- TaIrCo2 (space group Amm2, #38): MACE-MPA-0 (machine-learned potential) energy of formation -0.4 eV/atom
- ordered PbCd2Se1.5Te1.5 (space group Cm, #8): r2SCAN meta-GGA (remark: doubtful: it includes the strain energy of another functional's geometry) energy of formation -0.5 eV/atom
- VFe3 (space group I4/mmm, #139): r2SCAN meta-GGA (remark: doubtful) energy of formation 0.0 eV/atom
- CrFe2Rh (space group I4/mmm): MACE-MPA-0 (machine-learned potential) energy of formation 0.0 eV/atom
- WTaSiGe3 (space group C2, #5): optB86b-vdW (remark: doubtful: it includes the strain energy of another functional's geometry) energy of formation -0.1 eV/atom
- Mn2Fe2Pd3 (space group Imm2, #44): r2SCAN meta-GGA (remark: doubtful: it relaxed to a cell whose proportions differ from the given one's by over 8%) energy of formation -0.1 eV/atom
- PbCdSn2S4 (space group I4/mmm, #139): SevenNet-0 (machine-learned potential) energy of formation -0.5 eV/atom
- IrCr2AsO8 (space group Cmmm, #65): r2SCAN meta-GGA (remark: doubtful) energy of formation -1.7 eV/atom
- Ag2HgSbTe4 (space group I-42m, #121): WC (remark: doubtful: it includes the strain energy of another functional's geometry) energy of formation 0.0 eV/atom
- Co3Ga (space group Fm-3m, #225): LAK (remark: doubtful: it includes the strain energy of another functional's geometry) energy of formation -0.1 eV/atom
- AgAu2PSe4 (space group I-42m, #121): DFT-LDA energy of formation 0.2 eV/atom
- CoPtV2Si4 (space group Pm): GGA-PBEsol energy of formation -0.5 eV/atom
- ZrSPo (space group Pnma, #62): rVV10 energy of formation -1.1 eV/atom
- RbLiZnS2 (space group I-4m2, #119): AM05 energy of formation -1.2 eV/atom
- SnSe (stannous selenide) (space group P63mc, #186): r2SCAN meta-GGA energy of formation -0.3 eV/atom; vs experiment: SnSe (Pnma): formation enthalpy -21.5 kcal/mol, or -0.466 eV/atom (298 K)
- Hf3GaC (space group Pm-3m): r2SCAN meta-GGA energy of formation -0.6 eV/atom
- Pt2Cu3Ag2 (space group R3m): vdW-DF2 (remark: doubtful: it includes the strain energy of another functional's geometry) energy of formation 0.1 eV/atom
- GaSbSeTe2 (space group C2, #5): GGA-PBEsol energy of formation -0.1 eV/atom
- Zr2Al3Ni (space group R-3m): r2SCAN meta-GGA energy of formation -0.6 eV/atom
- TaNi7 (space group Fm-3m): GGA-PBEsol energy of formation -0.1 eV/atom
- Bi3AsS2Te4 (space group R3m, #160): rev-vdW-DF2 energy of formation -0.2 eV/atom
- NiInSn (space group F-43m, #216): MS-PBEl energy of formation -0.2 eV/atom
- ZrCo2P2 (space group P-3m1, #164): HSE06 hybrid DFT (remark: doubtful: it includes the strain energy of another functional's geometry) energy of formation -0.8 eV/atom
- Nb4Ru5Pt (space group C2/m, #12): BEEF-vdW energy of formation -0.3 eV/atom